| formula | space group | theory | remark | result |
|---|---|---|---|---|
| Rb4MgBr6 (rubidium magnesium bromide) | R-3c, rhombohedral | HSE06 | - | theoretical smallest direct band-gap energy Eg,dir 5.28 eV; theoretical band gap with SOC 5.12 eV; theoretical SOC-corrected minimum direct gap 5.12 eV |
| Cs2KTlF6 (cesium potassium thallium fluoride) | C2/m, monoclinic | HSE06 | - | theoretical smallest direct band-gap energy Eg,dir 6.05 eV; theoretical band gap with SOC 5.82 eV; theoretical SOC-corrected minimum direct gap 6.03 eV |
| Na3Sc3UTe8 (sodium scandium uranium telluride) | R-3m, rhombohedral | HSE06 | - | theoretical smallest direct band-gap energy Eg,dir 1.48 eV |
| Cs2Ca(SeO3)2 | R-3m, rhombohedral | HSE06 | - | theoretical smallest direct band-gap energy Eg,dir 5.97 eV; theoretical band gap with SOC 5.86 eV |
| Ca3Mn2WO9 (calcium manganese tungsten oxide) | P21/c, monoclinic | HSE06 | - | theoretical smallest direct band-gap energy Eg,dir 1.74 eV |
| RbCdScCl6 | P-31c | r2SCAN+rVV10 | - | theoretical smallest direct band-gap energy Eg,dir 4.20 eV |
| Ag8VS6 (silver vanadium sulfide) | Pmn21, orthorhombic | HSE06 | - | theoretical smallest direct band-gap energy Eg,dir 1.03 eV |
| Nd2O2(CO3) | Cmcm, orthorhombic | HSE06 | 4f levels left out | theoretical smallest direct band-gap energy Eg,dir 5.54 eV |
| HfGeTe3 | Pnma, orthorhombic | HSE06 | - | theoretical smallest direct band-gap energy Eg,dir 0.55 eV; theoretical band gap with SOC 0.35 eV; theoretical SOC-corrected minimum direct gap 0.35 eV |
| NH4GaF4 | I4/mcm, tetragonal | HSE06 | - | theoretical smallest direct band-gap energy Eg,dir 7.85 eV; theoretical band gap with SOC 7.84 eV |
| SrCa2Sn3Te6 | C2/m | HSE06 | - | theoretical smallest direct band-gap energy Eg,dir 1.56 eV; theoretical band gap with SOC 1.37 eV; theoretical SOC-corrected minimum direct gap 1.37 eV |
| ordered LiBaSb0.5P0.5 | P-6m2, hexagonal | HSE06 | - | theoretical smallest direct band-gap energy Eg,dir 1.41 eV; theoretical band gap with SOC 1.16 eV; theoretical SOC-corrected minimum direct gap 1.23 eV |
| CsOCN | Ima2, orthorhombic | r²SCAN | - | theoretical smallest direct band-gap energy Eg,dir 5.09 eV |
| Mn(BF4)2 | Pnma | HSE06 | - | theoretical smallest direct band-gap energy Eg,dir 7.84 eV |
| C12H10CoN8 | P-1, triclinic | HSE06 | - | theoretical smallest direct band-gap energy Eg,dir 2.79 eV |
| K3TmF6 | P21/c | r²SCAN | 4f levels left out | theoretical smallest direct band-gap energy Eg,dir 7.52 eV |
| Y2AgF7 (yttrium silver fluoride) | R-3m, rhombohedral | HSE06 | - | theoretical smallest direct band-gap energy Eg,dir 4.70 eV; theoretical band gap with SOC 4.56 eV; theoretical SOC-corrected minimum direct gap 4.56 eV |
| CdPtF6 (cadmium platinum fluoride) | R-3, rhombohedral | GW (G0W0 from r2SCAN) | - | theoretical smallest direct band-gap energy Eg,dir 5.91 eV; spectral weight of the quasiparticle peak at the VBM 0.78; QP weight at the CBM 0.80; theoretical band gap with SOC 5.70 eV; theoretical SOC-corrected minimum direct gap 5.77 eV |
| Cs3B6H12S4Br | P63mc, hexagonal | HSE06 | - | theoretical smallest direct band-gap energy Eg,dir 6.08 eV; theoretical band gap with SOC 5.96 eV |
| Cs2GaCrF6 | Fm-3m | HSE06 | - | theoretical smallest direct band-gap energy Eg,dir 5.07 eV |
| Rb3In2Sb3 (rubidium indium antimonide) | Cmcm, orthorhombic | r2SCAN+rVV10 | - | theoretical smallest direct band-gap energy Eg,dir 0.23 eV; theoretical band gap with SOC 0.17 eV |
| SrNdAuTe3 (strontium neodymium gold telluride) | Cmcm, orthorhombic | HSE06 | 4f levels left out | theoretical smallest direct band-gap energy Eg,dir 1.36 eV; theoretical band gap with SOC 0.97 eV; theoretical SOC-corrected minimum direct gap 1.16 eV |
| Rb3Pm2ErS6 (rubidium promethium erbium sulfide) | C2/m, monoclinic | HSE06 | 4f levels left out | theoretical smallest direct band-gap energy Eg,dir 3.50 eV |
| RbPbScF6 (rubidium lead scandium fluoride) | Imma, orthorhombic | HSE06 | - | theoretical smallest direct band-gap energy Eg,dir 5.51 eV; theoretical band gap with SOC 5.15 eV; theoretical SOC-corrected minimum direct gap 5.15 eV |